First-principles data

When strontium silver arsenide (SrAgAs) (space group P63/mmc, No. 194) is calculated with r2SCAN+rVV10, the density is 6.12 g/cm³ and the cohesive energy is 3.65 eV/atom. We ran DFT (r2SCAN) on the Pd-Au-Cd compound PdAu5Cd (space group Cm, No. 8) and found that its formation energy is -0.15 eV per atom. We ran DFT (PBE) on the (112) surface plane of Lu-Zr compound Lu3Zr (space group I4/mmm, No. 139) and found that its work function is 3.65 eV. We ran DFT (r2SCAN) on lithium cobalt silicide (LiCo2Si2) (space group I4/mmm, No. 139) and found that its density is 4.52 g/cm³, its energy above competing phases is 158 meV/atom, its cohesive energy is 4.35 eV/atom and its states at Fermi level is 0.54 per eV per atom. When HfP2S6(0001) surface (space group R3, No. 146) is calculated with r2SCAN+rVV10, the semilocal ionisation energy is 6.71 eV and the semilocal electron affinity is 4.50 eV. We ran r2SCAN+rVV10 on the (331) surface of Ra2RuH6 (space group Fm-3m) and found that its surface energy is 0.65 J/m². When 4-fold coordinated vacancy with a neighboring Ti atom in HfO2 at a relative chemical potential Δμ(O) of −3 eV is calculated with our DFT code (r2SCAN, Freysoldt), the relaxation energy of the first electron is 1.07 eV and the optical depth of the first electron is 3.11 eV. When Na3CH2Cl3 (space group Cmme, No. 67) is calculated with DFT (r2SCAN), the electronic permittivity by r2SCAN is 2.41. When samarium orthoaluminate (SmAlO3) (space group Imma, No. 74) is calculated with DFT (r2SCAN), the density is 7.20 g/cm³ and the energy above competing phases is -37 meV/atom. As measured, SmAlO3 (perovskite, Pnma) has a density of 7.18 g/cm³. When GaSb grown in a hydrogen ambient (10^−3 bar, 700 °C, anion share 0.6) with Zn at a doping level of 10^18.2 cm⁻³ and given a post-growth anneal at 350 °C is calculated with VASP (PBEsol with hybrid band edges) (remark: in holes, at the solubility limit), the log10 of the doping limit per cm³ is 20.36. We ran DFT (r2SCAN) on the Li-Rh-Ir compound Li2RhIr (space group P-3m1, No. 164) (face: (0 0 1)) and found that its share of the equilibrium shape on {001} is 21 %. We ran r2SCAN+rVV10 on Tl3SbS3 (space group R3m, No. 160) and found that its volume is 27.9 Å³ per atom. When the (311) surface plane of Ca-Pd-Bi compound CaPdBi (space group F-43m, No. 216) is calculated with r2SCAN+rVV10, the surface energy is 1.03 J/m². When the (01-12) surface plane of Ba-Ni-Be compound BaNi12Be6 (space group R-3m, No. 166) (ISPIN = 1) is calculated with DFT (r2SCAN), the surface energy is 2.00 J/m². We ran DFT (r2SCAN) on NbAsSe2 (space group R-3m, No. 166) and found that its formation energy is -0.76 eV per atom. We ran VASP (PBEsol with hybrid band edges) on Cd-doped GaSe (10^19 cm⁻³) grown at 530 °C with an anion share of 1 and found that its log10 of the holes per cm³ is 15.76, its acceptor level is 0.177 eV, its log10 of the compensating charge per cm³ is 18.64 and its supersaturation is 0.640 eV. When actinium telluride (AcTe) (space group Fm-3m, No. 225) is calculated with r2SCAN+rVV10, the volume is 37.1 Å³ per atom. We ran HSE06 with spin-orbit coupling on Ba3S2F2 (space group R-3m) and found that its excess of the least direct gap over the band gap with spin-orbit coupling in HSE06 is 0.15 eV. When Th4C3O (space group Pm-3m, No. 221) is calculated with DFT (r2SCAN), the volume is 18.6 Å³ per atom. We ran DFT (r2SCAN) on Pb2TeO5 (space group C2/c) and found that its computed least direct gap is 2.95 eV. We ran DFT (r2SCAN) on the point defect H_i in Lu-Pd compound Lu4Pd3 (space group I4/mmm, No. 139) and found that its binding energy of one added H atom is 1.19 eV, its volume that one added H atom takes up is -0.7 Å³ and its change of the cell's net moment with one H atom added is 0.00 μB. We ran DFT (PBE) on the (100) surface plane of La-Ir compound La2Ir (space group I4/mcm, No. 140) and found that its work function is 2.43 eV. When beryllium hydroxide (Be(OH)2) (space group P-4m2, No. 115) is calculated with hybrid DFT (HSE06), the computed least direct gap is 6.66 eV. We ran r2SCAN+rVV10 on the (11-1) surface of baddeleyite-type NbON (space group P21/c) and found that its semilocal ionisation energy is 6.74 eV and its semilocal electron affinity is 4.76 eV. We ran r2SCAN+rVV10 on Ce4B3C4 (space group P2/m, No. 10) and found that its largest atomic moment is 0.44 μB, its magnetisation is 0.00 T, its size of the spin polarisation at Fermi level is 0.0 % and its lead of parallel spins over the best other order is -13 meV per magnetic atom. We ran DFT (r2SCAN) on the (103) surface of Li2BaO2 (space group I4/mcm) and found that its surface energy is 0.59 J/m². We ran our DFT code (r2SCAN) on MoS2 with 50% WS2, doped with 10^19.1 cm⁻³ Nb, grown at 900 °C with anion share 0.4 and 10^−3.5 bar of hydrogen, annealed at 425 °C (remark: hydrogen from H2 or its compound with the anion, whichever gives it the lower chemical potential) and found that its log10 of the holes per cm³ is 18.53, its acceptor level is 0.104 eV, its log10 of the solubility per cm³ is 20.46 and its supersaturation is -0.732 eV. We ran DFT (PBE) on the La-Ru compound La3Ru (space group Pnma, No. 62) and found that its density is 6.94 g/cm³, its energy above competing phases is -1 meV/atom, its cohesive energy is 5.08 eV/atom and its states at Fermi level is 1.20 per eV per atom. When V2Cu8Sb2H (space group P4/mmm, No. 123) is calculated with DFT (r2SCAN), the formation energy is 0.01 eV per atom. When yttrium oxysulfate (Y2O2(SO4)) (space group I-42m, No. 121) is calculated with DFT (r2SCAN), the density is 4.45 g/cm³, the energy above competing phases is 61 meV/atom and the cohesive energy is 6.03 eV/atom. We ran DFT (r2SCAN) on the (010) surface plane of actinium iridium boride (AcIr3B2) (space group Cmcm, No. 63) and found that its surface energy is 1.27 J/m². We ran PBE with spin-orbit coupling, by independent particles and with the shift to HSE06's gap, where absorption reaches 1 per μm on silver magnesium fluoride (Ag2MgF4) (space group I4/mmm, No. 139) (gap: HSE06, wavelength: 589, thickness: 500) (remark: by direct transitions alone, 0.78 eV above the indirect gap) and found that its photon energy at which absorption reaches 1 per μm with spin-orbit coupling is 4.10 eV.